Simulation summary

an O vacancy with 2 N in place of 2 O beside it near the interface of amorphous ZrO$_{2}$ on amorphous Al$_{2}$O$_{3}$ (z = 0.1 Å into amorphous Al$_{2}$O$_{3}$, with z = 0 at interface 1) was studied in TASK (remark: one site in one model; shallow levels aren't counted; involves a charge at which two N have bonded as N2 or its anion; a nearby site is lower; a lower state of another sort isn't counted; the defect moves or rebonds away from this site; includes a wider rearrangement of the stack), where its stable charge with the Fermi level at the VBM of amorphous ZrO2 equals 6 e and its stable charge with the Fermi level at the CBM of amorphous ZrO2 equals -2 e.